Calculated properties

r2SCAN+rVV10 run on Ag3AuIn2Ga2Te8 (space group P2) finished: lattice thermal conductivity κa at 300 K from r2SCAN BTE calculations = 0.48 W/(m·K), r2SCAN lattice thermal conductivity κL in the b direction at 300 K from the phonon Boltzmann equation = 0.40 W/(m·K), lattice thermal conductivity κL in the c direction at 300 K from the phonon BTE with the r2SCAN functional = 0.50 W/(m·K), r2SCAN BTE mean free path Λ50 at 50% thermal conductivity accumulation at 300 K = 5.1 nm, isotopically pure average lattice thermal conductivity at 300 K (r2SCAN, BTE) = 0.46 W/(m·K), four-phonon contribution to the total scattering rate of heat-carrying phonons at 300 K (BTE, r2SCAN) = 33.0 %